Computed values

With DFT (PBEsol), we obtain for LuIn2 in P6/mmm a volume of 23.4 Å³/atom.
With r2SCAN meta-GGA, we obtain for In6AsS4 in Cmcm (remark: doubtful: it relaxed to a cell whose proportions differ from the given one's by over 8%) a volume of 27.1 Å³/atom.